## Ba2Ir2As2N (P-1)
r2SCAN results
4p orbital population per As atom (occupied states): 3.9
As 4p-band center vs. E$_{F}$ (occupied states): -3.79 eV
2p orbital population per N atom (occupied states): 4.1
N 2p-band center vs. E$_{F}$ (occupied states): -5.57 eV

## KH3Cl4 (R-3c)
r2SCAN results
3p orbital population per K atom (occupied states): 6.0
VBM-referenced center of mass of the occupied K 3p partial DOS: -11.09 eV
1s orbital population per H atom (occupied states): 0.5
VBM-referenced center of mass of the occupied H 1s partial DOS: -4.53 eV
3p orbital population per Cl atom (occupied states): 5.5
VBM-referenced center of mass of the occupied Cl 3p partial DOS: -1.12 eV